Compound & Space group & System & Theory & Result \\
\hline
cerium sesquisulfide & - & (001)-oriented film, ~8 Å thick, outermost S replaced by O & PBEsol & largest spin moment on one atom 0.843 μB \\
hexagonal Al3 Hf3 Rh2 & P$\bar{6}$2m & germanium-for-aluminum substitution, 1 in every 9 substituted & r2SCAN & density of states within about 0.4 eV of the Fermi level 0.419 states/eV per atom \\
ZrNbSb & Fmmm & - & PBEsol & volume 20.6 Å³/atom \\
cubic Co2 Cu1 Nb1 & Fm$\bar{3}$m & neutral missing cobalt atom, 32-atom simulation cell, with respect to the elemental phases & PBEsol & formation energy 1.21 eV \\